Simulation summary

We ran PBEsol on a Sr2CuGe2O7(100) slab (space group P-421m) (12.4 Å film) and found that its surface energy is 0.89 J/m².